Task: estimate the DFT (PBEsol) result for K4ThS4 in C2/m (remark: without LO-TO splitting).
Answer: highest-frequency Γ mode without LO–TO splitting 280 cm^-1

Q: What does SevenNet-0 (machine-learned potential) give for Tl3SeO4F in I4/mcm (remark: without LO-TO splitting)?
A: The highest-frequency Γ mode without LO–TO splitting is 779 cm^-1.